Computed values

Task: estimate the r2SCAN+rVV10 result for wurtzite Al0.75Sc0.25N with Mg on 8.33% of the cation sites and Hf on 8.33% of the cation sites (stress-free, one quasi-random Al28Sc12Hf4Mg4N48 cell, single domain) (remark: not checked against measurements).
Answer: piezoelectric tensor component e33 2.73 C/m², piezoelectric tensor component e31 -0.76 C/m², piezoelectric tensor component e15 -0.25 C/m² and piezoelectric modulus e31,f of a laterally clamped film -2.68 C/m²

Q: What does ωB97M-V//ωB97X-D3(BJ) give for gaseous MoOF2 (remark: the singlet is spin-contaminated, so the true gap may be twice this)?
A: The ΔE(triplet → singlet) is 25.1 kJ mol⁻¹.

Q: What does HSE06 give for missing O atom with N added, near the boundary of amorphous HfO2 on amorphous In3GaZn2O8 (at a depth of 0.1 Å in amorphous HfO2 from interface 1) (remark: one site in one model; this method missed its lab check)?
A: The one third of the trace of the 14N hyperfine tensor A, atom with the most spin, charge state +4 is 34.2 MHz.

Task: estimate the r²SCAN result for an O atom (bonded to 1 In, 1 Ga and 1 Zn; 2.77 Å from the defect) at interstitial H (charge -1; as H on metal; nearest metals Zn at 1.6 Å, In at 1.8 Å, Ga at 2.5 Å, Zn at 3.0 Å and In at 3.2 Å) in a-InGaZnO4 obtained at a quenching rate of 270 K ps⁻¹ (remark: such values missed their lab check; a learned potential made the glass; usually not the lowest form at this charge).
Answer: ¹⁷O quadrupole coupling C_Q (eQV_zz/h) -4.97 MHz and quadrupolar asymmetry 0.71